Calculated properties

Si(100)-(2×1):Cl with one Cl on each dimer atom, etch step Cl(g) → Cl (on its neighbour Si), with the surface's C-Si (the named bond) parted (the first reaction of Cl• near the C-Si dimer bond of (*Si)2(*SiCl)CCl; C in place of the reacting Si atom), cell area 1.18 nm²; HSE06-D3(BJ)//r2SCAN+rVV10 with a ωB97M-V cluster correction (remark: r2SCAN+rVV10 missed its lab check on barriers; another bond may react more easily; semilocal DFT tends to lower or remove radicals' barriers; the etchant has already bound at the start; the saddle may be that of another motion); barrier height above an intermediate 0.87 eV
amorphous HfO2 on amorphous InGaZn4O7, O vacancy with added F (charge +1; 1.8 Å into the amorphous HfO2 from the interface; nearest its centre are F at 0.0 Å, Hf at 2.2 Å and Hf at 2.2 Å) in a stack; PBEsol on HSE06 geometries (remark: atoms' shifts narrowly missed their lab check; one small model of the interface); defect-induced O 1s BE shift in the initial-state approximation (one atom, 3.2 Å from the defect center) 0.14 eV; defect-induced O 1s BE shift in the initial-state approximation (one atom, 3.3 Å from the defect center) 0.15 eV; defect-induced O 1s BE shift in the initial-state approximation (one atom, 3.4 Å from the defect center) 0.22 eV; defect-induced Hf 4f BE shift in the initial-state approximation (one atom, 3.6 Å from the defect center) -0.01 eV